DFT results

[r2SCAN+rVV10] (2×1) phase of H-covered Si(001), reaction SnH4(g) + H* → SnH3* + H2(g) (exchange with a surface group; the molecule's Sn atom gives one of its own H atoms to the leaving group, and takes the surface's) at a surface Si atom, 2.36 nm² surface cell (remark: not checked against measurements): Ea (relative to the adsorbed state) = 2.04 eV, saddle-point energy relative to the separated reactants = 1.81 eV, reverse barrier from the adsorbed products = 2.31 eV, overall energy barrier including desorption (largest rise from any state to a later one) = 2.04 eV
[HSE06-D3(BJ)//r2SCAN+rVV10] amorphous SiO2 with 4.1 OH per nm², reaction WF6 → WF5* + F* (opening one of the surface's Si-O bonds), 1.45 nm² cell (remark: r2SCAN+rVV10 missed its lab check on barriers; one patch of a glass that a learned potential made; the slab has a lower form): activation energy Ea referenced to the adsorbed state = 1.07 eV, ETS − E(separated reactants) = 0.44 eV
[HSE06-D3(BJ)//r2SCAN+rVV10 with a ωB97M-V cluster correction] (0001)-oriented β-Si₃N₄ covered by OH and NH species at respective areal densities of 6.0 and 6.0 per nm², etch step (*N)2(*NH)Si(OH) + HF(g) → (*N)(*NH)SiF(OH) + *NH (HF breaking the Si-N back bond (to *N), with a neighbouring group of the surface as the proton's relay), 1.50 nm² surface cell (remark: r2SCAN+rVV10 missed its lab check on barriers; the surface is metastable, as it has a lower form): forward barrier from the adsorbed state = 1.52 eV, relative TS energy (separated reactants = 0) = 1.02 eV, reverse energy barrier ΔE‡ relative to an intermediate = 1.00 eV, ΔE‡_overall (maximum of Ej − Ei with state j after state i) = 1.57 eV
[rev-vdW-DF2//r2SCAN+rVV10] bare Si0.5Ge0.5(100), with buckled dimers (p(2×2)), reaction Ge2H6 → GeH2* + H* + GeH3* (in which further bonds part too), 1.22 nm² cell (remark: r2SCAN+rVV10 missed its lab check on barriers; a lower path may exist; one random arrangement of the alloy): activation energy Ea referenced to the adsorbed state = 0.65 eV, ETS − E(separated reactants) = 0.06 eV